First-principles data

Compound; Functional; Result
Ir3Si4(100) (Pnma) on Zn2SnO4(011) (Imma) [spinel (111)]; r2SCAN+rVV10; "smallest cross-interface atomic separation 1.64 angstrom; interface dipole -0.53 eV"
HfN(100) (Fm-3m) on LiOH(001) (P4/nmm); r2SCAN+rVV10; "smallest cross-interface atomic separation 1.79 angstrom; interface dipole 2.13 eV"
Pmmn CuTe(001) on 4H SiC(10-10); r2SCAN+rVV10; "smallest cross-interface atomic separation 2.24 angstrom; interface dipole -0.19 eV"
I4/mcm Ta2B(001) on P4/nmm PrOBr(001); r2SCAN+rVV10; "smallest cross-interface atomic separation 2.90 angstrom; interface dipole 1.54 eV"
BaZrO3(100) (Pm-3m) on MgGeP2(001) (I-42d); r2SCAN+rVV10; smallest cross-interface atomic separation 1.73 angstrom
TaO2(110) (P42/mnm) on KSmS2(0001) (R-3m); r2SCAN+rVV10; "smallest cross-interface atomic separation 2.61 angstrom; interface dipole 2.22 eV"
P63/mmc Ti3SiC2(0001) on P-3m1 La2O3(0001); r2SCAN+rVV10; "smallest cross-interface atomic separation 2.08 angstrom; interface dipole 3.03 eV"
TaP(101) (I41md) on As2Te3(100) (C2/m); r2SCAN+rVV10; "smallest cross-interface atomic separation 2.27 angstrom; interface dipole -0.14 eV"